Crystal & Symmetry & Method & Result & expt. \\
\hline
Fe2GaMn & Cmcm, no. 63 & r2SCAN & mass density 7.75 g/cc; decomposition energy ΔEd (compound minus competing phases) 31 meV per atom; cohesion energy 3.95 eV per atom; DOS at the Fermi level 0.63 per eV per atom & - \\
O4ReRu & P21, no. 4 & PBEsol & E_f -1.35 eV per atom & - \\
Mn3V2O8 & C2/m & r2SCAN+U & E_f -2.22 eV per atom & - \\
CoPZr & Pnma, no. 62 & PBE & volume 14.0 Å^3/atom & - \\
Si2Tc & I4/mmm, no. 139 & r2SCAN & mass density 6.61 g/cc; decomposition energy ΔEd (compound minus competing phases) 168 meV per atom; cohesion energy 5.55 eV per atom; DOS at the Fermi level 0.47 per eV per atom & - \\
Mn2PdSn & F-43m, no. 216 & PBE & highest magnetic moment on any atom 3.66 μ_B; μ0M 0.08 T; magnitude of the spin polarization at the Fermi level 7 %; energy gain of the FM state over the most stable alternative spin configuration -250 meV per magnetic atom & - \\
NiAs-type RhTe & - & PBE & shear modulus 34.8 GPa; elastic modulus (E) 95 GPa & - \\
calcite-type FeBO3 & R-3c & r2SCAN+rVV10 & magnetic moment per atom 0.00 μB/atom & - \\
Al2BeO4 & I-42d, no. 122 & r2SCAN & calculated Eg 5.59 eV & Al2BeO4 (Pnma): band gap = 9.0 eV (approximate value) \\
ThTi2N4 & Pnma & r2SCAN & magnetic moment per atom 0.00 μB/atom & - \\
Sr2BC2N2(CN) & P1 & r2SCAN & mass density 2.80 g/cc; decomposition energy ΔEd (compound minus competing phases) 437 meV per atom; cohesion energy 5.65 eV per atom & - \\
AlCl3IK & P212121, no. 19 & r2SCAN & mass density 2.50 g/cc; decomposition energy ΔEd (compound minus competing phases) 8 meV per atom; cohesion energy 3.40 eV per atom & - \\
AsTeY & Pnma, no. 62 & r2SCAN & shear modulus 46 GPa; elastic modulus (E) 112 GPa & - \\
CoNiO6Pt2 & R3, no. 146 & r2SCAN+U & volume 10.7 Å^3/atom & - \\
Be2Pt & P4/nmm, no. 129 & r2SCAN & magnetic moment per atom 0.00 μB/atom & - \\
CrRuO4 & Cmmm & r2SCAN & E_f -1.69 eV per atom & - \\
HOTl & P-3m1, no. 164 & rev-vdW-DF2 & magnetic moment per atom 0.00 μB/atom & - \\
AlFO & P-3, no. 147 & HSE06+D3 & volume 9.6 Å^3/atom & - \\
LaPS3Th & P21/m, no. 11 & r2SCAN & mass density 6.15 g/cc; cohesion energy 5.73 eV per atom & - \\
Hf2InPd2 & P4/mbm, no. 127 & r2SCAN & Pd d-band centre (occupied states only) -4.13 eV & - \\
BiGdTe & I4/mmm, no. 139 & r2SCAN+rVV10 & magnetic moment per atom 0.00 μB/atom & - \\
Ca2FeO4 & P21/c & r2SCAN+U & calculated Eg 0.43 eV & - \\
I3MnRb & Imma, no. 74 & HSE06 & calculated direct gap Eg^dir 2.99 eV & - \\
Na5AgSb2 & R-3m & r2SCAN+rVV10 & shear modulus 8.7 GPa; elastic modulus (E) 23.4 GPa & - \\
LuS2Tl & R-3m, no. 166 & PBE & calculated Eg 1.22 eV & - \\
CaCsInSe3 & Cmcm, no. 63 & PBE & E_f -1.28 eV per atom & - \\
Al3CoPd2Sc3 & P-62m, no. 189 & r2SCAN & volume 16.8 Å^3/atom & - \\
Na3ScO3 & C2/m & r2SCAN & E_f -2.21 eV per atom & - \\
Li5Sn2 & R-3m & derived from the RPA on formation and cohesion (on PBEsol's orbitals) & RPA formation energy per Li atom -0.62 eV & - \\
Ti5As3 & P63/mcm & PBE & E_f -0.87 eV per atom & - \\
IrMg & Pm-3m, no. 221 & r2SCAN & calculated Eg 0.00 eV & - \\
As2S2Se & Cmc21, no. 36 & HSE06 & calculated Eg 2.16 eV & As2S2Se (amorphous): optical gap = 2.1 eV \\